Simulation summary

| crystal | symmetry | theory | wavenumber of the lowest-lying optical phonon at the Brillouin zone centre (negative if imaginary) [cm^-1] |
|---|---|---|---|
| CdPbSSe | P4/mmm | DFT-PBEsol | -46.32 |
| rhombohedral GeTe | - | PET-OMat-S (machine-learned potential) | 98.32 |
| CSi$_{3}$ | P-4m2 | DFT-PBEsol | 178.9 |
| W$_{5}$HfN$_{6}$ | P-6m2 | PET-OMat-S (machine-learned potential) | 60.34 |